DFT results

Crystal & Symmetry & Method & Remark & Pugh's ratio B/G & Speed of sound (longitudinal) [km/s] & Sound velocity v$_{T}$ (shear mode) [km/s] & Average sound velocity [km/s] & Θ$_{D}$ [K] & Minimum lattice thermal conductivity [W/m·K] & lab value \\
\hline
monoclinic VMgBaF$_{7}$ & P2$_{1}$/c, no. 14 & r²SCAN+U & - & 1.89 & 4.92 & 2.74 & 3.05 & 386 & 1.0 & - \\
Mg3Ga2Al2 & Immm & DFT-r2SCAN & metallic, and in good metals electrons carry most of the heat & 2.57 & 5.15 & 2.61 & 2.92 & 329 & 0.82 & - \\
orthorhombic ordered V$_{3}$Ga$_{0.5}$Al$_{0.5}$ & Amm2, no. 38 & DFT-r2SCAN & metallic, and in good metals electrons carry most of the heat & 1.87 & 6.58 & 3.68 & 4.09 & 509 & 1.4 & - \\
MgPdAuZn & F-43m & DFT-r2SCAN & metallic, and in good metals electrons carry most of the heat & 4.62 & 3.87 & 1.59 & 1.80 & 214 & 0.63 & - \\
cubic Ru$_{2}$VTi & Fm$\bar{3}$m, no. 225 & DFT-r2SCAN & metallic, and in good metals electrons carry most of the heat & 2.27 & 6.51 & 3.43 & 3.83 & 475 & 1.3 & - \\
CdSnBi2 & I-42d & r²SCAN+rVV10 & metallic, and in good metals electrons carry most of the heat & 2.57 & 2.76 & 1.40 & 1.57 & 139 & 0.28 & - \\
monoclinic PdAg$_{2}$P$_{2}$O$_{7}$ & C2/c, no. 15 & DFT-r2SCAN & - & 5.57 & 4.01 & 1.53 & 1.73 & 215 & 0.68 & - \\
cubic Bi$_{12}$Ru$_{4}$La & Im$\bar{3}$, no. 204 & r²SCAN+rVV10 & metallic, and in good metals electrons carry most of the heat & 2.17 & 3.56 & 1.90 & 2.12 & 212 & 0.46 & - \\
orthorhombic AgSr$_{2}$O$_{3}$ & Immm, no. 71 & DFT-r2SCAN & - & 1.94 & 5.32 & 2.94 & 3.28 & 390 & 1.0 & - \\
orthorhombic Al$_{4}$Au$_{4}$La$_{3}$ & Immm, no. 71 & DFT-r2SCAN & metallic, and in good metals electrons carry most of the heat & 2.84 & 3.90 & 1.91 & 2.14 & 224 & 0.53 & - \\
triclinic C$_{10}$H$_{19}$NO$_{6}$ & P1, no. 1 & r²SCAN+rVV10 & - & 2.09 & 4.45 & 2.40 & 2.68 & 409 & 1.3 & - \\
monoclinic RhCa$_{2}$Si$_{2}$ & C2/m, no. 12 & DFT-r2SCAN & metallic, and in good metals electrons carry most of the heat & 1.49 & 5.78 & 3.44 & 3.81 & 414 & 0.94 & - \\
Sn(NH2)2F2 & C2/m & r²SCAN+rVV10 & - & 2.51 & 4.25 & 2.17 & 2.43 & 345 & 1.1 & - \\
orthorhombic Rh$_{2}$As & Pnma, no. 62 & DFT-r2SCAN & metallic, and in good metals electrons carry most of the heat & 4.66 & 4.93 & 2.02 & 2.28 & 280 & 0.85 & - \\
δ-aluminum hydroxide & - & DFT-r2SCAN & - & 1.07 & 9.01 & 5.82 & 6.39 & 1009 & 3.2 & - \\
V2Fe4GeSi & P4/mmm & DFT-r2SCAN & metallic, and in good metals electrons carry most of the heat & 1.66 & 6.75 & 3.90 & 4.33 & 571 & 1.6 & - \\
tetragonal Ga$_{2}$Ni$_{9}$Mn & P4/mmm, no. 123 & DFT-r2SCAN & metallic, and in good metals electrons carry most of the heat & 2.13 & 5.93 & 3.19 & 3.56 & 475 & 1.4 & - \\
La8NiAg2 & C2/m & DFT-r2SCAN & metallic, and in good metals electrons carry most of the heat & 2.87 & 2.79 & 1.36 & 1.53 & 146 & 0.31 & - \\
monoclinic Au$_{3}$BaSi$_{2}$ & C2/m, no. 12 & DFT-r2SCAN & metallic, and in good metals electrons carry most of the heat & 2.73 & 3.46 & 1.72 & 1.93 & 203 & 0.48 & - \\
YPd3Zn2 & P63/mmc & DFT-r2SCAN & metallic, and in good metals electrons carry most of the heat & 3.45 & 4.36 & 1.99 & 2.24 & 260 & 0.71 & - \\
triclinic Cr(C$_{3}$H$_{6}$O)$_{2}$(SCN)$_{2}$ & P$\bar{1}$, no. 2 & r²SCAN+rVV10 & - & 2.35 & 3.60 & 1.87 & 2.10 & 279 & 0.82 & - \\
monoclinic In$_{5}$ZnMg$_{6}$ & P2/m, no. 10 & DFT-r2SCAN & metallic, and in good metals electrons carry most of the heat & 2.38 & 3.91 & 2.03 & 2.27 & 242 & 0.57 & - \\
tetragonal CuRh$_{5}$La$_{8}$ & I$\bar{4}$, no. 82 & DFT-r2SCAN & metallic, and in good metals electrons carry most of the heat & 3.81 & 3.18 & 1.40 & 1.58 & 159 & 0.38 & - \\
tetragonal ZrMg$_{4}$Y$_{5}$ & P4/mmm, no. 123 & DFT-r2SCAN & metallic, and in good metals electrons carry most of the heat & 1.76 & 4.62 & 2.62 & 2.92 & 287 & 0.60 & - \\
larnite (dicalcium silicate) & - & DFT-r2SCAN & - & 1.93 & 7.44 & 4.12 & 4.59 & 593 & 1.6 & - \\
Sr2CoTiO6 & Fm-3m & r²SCAN+U & - & 1.62 & 7.75 & 4.51 & 5.00 & 665 & 1.9 & - \\
orthorhombic VSc$_{3}$C$_{3}$ & Cmcm, no. 63 & DFT-r2SCAN & metallic, and in good metals electrons carry most of the heat & 1.71 & 8.09 & 4.64 & 5.15 & 640 & 1.7 & - \\
Sc6CoGa2 & P-62m & DFT-r2SCAN & metallic, and in good metals electrons carry most of the heat & 1.99 & 5.49 & 3.01 & 3.36 & 366 & 0.86 & - \\
trigonal ScAgP$_{2}$S$_{6}$ & P$\bar{3}$1c, no. 163 & r²SCAN+rVV10 & - & 1.80 & 4.11 & 2.33 & 2.59 & 278 & 0.64 & - \\
monoclinic Li$_{2}$SeO$_{4}$·H$_{2}$O & P2$_{1}$, no. 4 & DFT-r2SCAN & - & 1.28 & 4.17 & 2.58 & 2.84 & 378 & 1.0 & - \\
tetragonal Ag$_{4}$Mg$_{8}$La & I4/mmm, no. 139 & DFT-r2SCAN & metallic, and in good metals electrons carry most of the heat & 2.48 & 4.31 & 2.20 & 2.47 & 266 & 0.63 & - \\
scheelite-type CaMoO4 & I41/a & DFT-r2SCAN & - & 2.08 & 5.70 & 3.09 & 3.45 & 437 & 1.2 & longitudinal speed of sound 5.601 km/s (tetragonal, single crystal, 298 K, Hill average of single-crystal constants, adiabatic, ultrasonic pulse), transverse speed of sound 3.066 km/s (tetragonal, single crystal, 298 K, Hill average of single-crystal constants, adiabatic, ultrasonic pulse), Debye temperature 432.8 K (298 K, from elastic constants, Hill average from single-crystal elastic constants, ultrasonic pulse) \\